formula & space group & system & theory & remark & result \\
\hline
Ag3CdHg2P3S12 & C2 & - & DFT-r2SCAN & - & E_f -0.33 eV atom⁻¹ \\
CdCl2 & R-3m & 2D sheet, 5-layer slab & vdW-DF-cx & - & electron affinity 4.42 eV \\
WTe2 & P-6m2 & 2D sheet, 2-layer slab & r2SCAN+rVV10 & - & IP 4.84 eV \\
α-UH2O4 & - & point defect Np(U), sublattice concentration 1/8 & DFT-PBEsol & - & net spin magnetisation per cell 1 Bohr magnetons \\
Sc3ZrO & Pm-3m & neutral Sc interstitial, 35-atom cell, from the pure elements & mBEEF & doubtful: it includes the strain energy of another functional's geometry & E_form 3.80 eV \\
Hg2Zn3Se2Te3 & R3m & - & DFT-HSE06 & - & E_f -0.52 eV atom⁻¹ \\
IrNi4Zn5 & P4/mmm & (110) face, 6.2 Å thick & BEEF-vdW & doubtful & DOS within ~0.2 eV of EF 0.628 states/eV per atom \\
SrI2 & R-3m & - & HSE06+D3 & - & theoretical lowest direct bandgap 4.968 eV; orientationally averaged effective hole mass (harmonic average) 0.887 mₑ \\